{"formula": "substitutional chlorine impurity (Cl_O) in amorphous In-Ga-Zn-O of composition In:Ga:Zn = 2:3:1", "xc": "HISS", "remark": "a learned potential made the glass; not checked against measurements; the sites that gave a value needn't be typical", "width (standard deviation) of the distribution over sites of V_O filling energies (from half a molecule of Cl₂, charge going from 0 to +1, EF = E_CBM) [eV]": 0.69, "width (standard deviation) of the distribution over sites of V_O filling energies (from half a molecule of Cl₂, charge going from +2 to +1, EF = E_CBM) [eV]": 0.60}